Simulation summary

r2SCAN+rVV10 gives Mg5CBi2 (Pnma) a mean atomic volume of 20.9 Å3/atom.